{"compound": "CdHgCuTe3(104) slab", "space_group": "C2/m, No. 12", "method": "r²SCAN+rVV10", "vacuum work function [eV]": 5.13}
{"compound": "LuNi", "space_group": "Cmcm", "system": "(010) surface, no spin", "method": "r²SCAN", "vacuum work function [eV]": 2.95}
{"compound": "Ga5CoTi(102) slab", "space_group": "P4/mmm, No. 123", "system": "no spin", "method": "r²SCAN", "vacuum work function [eV]": 4.40}
{"compound": "AlWGe(0001) slab", "space_group": "P3_212, No. 153", "method": "r²SCAN", "vacuum work function [eV]": 4.38}
{"compound": "IrPd6Au2Zn9", "space_group": "Cmmm", "system": "(100) surface", "method": "r²SCAN", "vacuum work function [eV]": 4.60}
{"compound": "Mo2W3Nb(130) slab", "space_group": "Imma, No. 74", "method": "r²SCAN", "vacuum work function [eV]": 4.06}
{"compound": "Co3Th3Sb4(110) slab", "space_group": "I-43d, No. 220", "method": "r²SCAN", "vacuum work function [eV]": 4.17}
{"compound": "Y5Bi2Te4", "space_group": "R-3m", "system": "(0001) surface", "method": "r²SCAN+rVV10", "vacuum work function [eV]": 4.85}
{"compound": "AlWOs2(110) slab", "space_group": "Fm-3m, No. 225", "method": "r²SCAN+rVV10", "vacuum work function [eV]": 5.16}
{"compound": "CoReHf2(110) slab", "space_group": "Fm-3m, No. 225", "method": "r²SCAN", "vacuum work function [eV]": 4.43}
{"compound": "Rh3Ni(111) slab", "space_group": "Pm-3m, No. 221", "method": "r²SCAN", "vacuum work function [eV]": 5.01}
{"compound": "MnFe6Co", "space_group": "R-3m", "system": "(01-15) surface", "method": "r²SCAN", "vacuum work function [eV]": 4.10}
{"compound": "Ti5ScN3(010) slab", "space_group": "Pmn2_1, No. 31", "method": "r²SCAN", "vacuum work function [eV]": 3.32}
{"compound": "SnLa3C(102) slab", "space_group": "Pnma, No. 62", "method": "r²SCAN", "vacuum work function [eV]": 3.21}
{"compound": "Ti7C6(12-32) slab", "space_group": "R-3, No. 148", "method": "PBEsol", "vacuum work function [eV]": 4.08}
{"compound": "Hf3Ta2Si3N", "space_group": "P63/mcm", "system": "(10-10) surface", "method": "r²SCAN", "vacuum work function [eV]": 4.74}
{"compound": "IrMg(111) slab", "space_group": "Pm-3m, No. 221", "method": "r²SCAN+rVV10", "vacuum work function [eV]": 4.14}
{"compound": "AgNb3(221) slab", "space_group": "Pm-3n, No. 223", "method": "r²SCAN", "vacuum work function [eV]": 3.85}
{"compound": "MnHfAs2(01-11) slab", "space_group": "P-3m1, No. 164", "method": "r²SCAN", "vacuum work function [eV]": 4.15}
{"compound": "CoNi4Te8(0001) slab", "space_group": "P-3m1, No. 164", "system": "no spin", "method": "r²SCAN", "vacuum work function [eV]": 4.56}
{"compound": "Pd2V2N(0001) slab", "space_group": "R-3m, No. 166", "method": "r²SCAN", "vacuum work function [eV]": 4.25}
{"compound": "Mn4FeCo3", "space_group": "Immm", "system": "(101) surface", "method": "r²SCAN", "vacuum work function [eV]": 3.78}
{"compound": "W3TiC4(10-17) slab", "space_group": "R-3m, No. 166", "method": "r²SCAN", "vacuum work function [eV]": 4.19}
{"compound": "Re2W3Ta2Sc2(0001) slab", "space_group": "P-3m1, No. 164", "method": "r²SCAN+rVV10", "vacuum work function [eV]": 3.47}
{"compound": "ReHf(111) slab", "space_group": "Fd-3m, No. 227", "method": "PBEsol", "vacuum work function [eV]": 3.22}
{"compound": "Hf4ScN5(100) slab", "space_group": "I4/m, No. 87", "method": "r²SCAN", "vacuum work function [eV]": 2.30}
{"compound": "Cu3O4(11-1) slab", "space_group": "P-1, No. 2", "method": "r²SCAN", "vacuum work function [eV]": 6.11}
{"compound": "Ga3PtNi2(103) slab", "space_group": "P2_12_12_1, No. 19", "system": "no spin", "method": "r²SCAN", "vacuum work function [eV]": 4.77}
{"compound": "L21 InMnNi2(110) slab", "method": "r²SCAN", "vacuum work function [eV]": 4.52}
{"compound": "Ni2ZrSn", "space_group": "Fm-3m", "system": "(210) surface, no spin", "method": "r²SCAN", "vacuum work function [eV]": 4.03}
{"compound": "Zr4BN(100) slab", "space_group": "C2/m, No. 12", "method": "r²SCAN", "vacuum work function [eV]": 3.98}
{"compound": "VNiB3", "space_group": "Cmcm", "system": "(131) surface", "method": "r²SCAN", "vacuum work function [eV]": 4.85}